Computed values

We ran DFT-PBEsol on trigonal La6TiNbBi10 [P-31m] (+1% biaxial strain in the (0001) plane) and found that its cell volume per atom is 28.9 Å³/atom.